Simulation summary

PBEsol on HSE06 geometries gives the complex formed by B on the Al site and Li on the Al site in AlN (charge -1, spin 1/2, about C1 symmetry, nucleus: N with 1 B at 1.60 Å and 2 Al at 1.95 to 1.96 Å, with the most spin) an isotropic ¹⁴N hfcc of 18.1 MHz, a ¹⁴N dipolar HFCC A_dip (A∥ = A_iso + 2A_dip) of 29.9 MHz, an e²Qq/h (¹⁴N) of 3.73 MHz and a local spin population from Voronoi analysis of 0.635 electrons.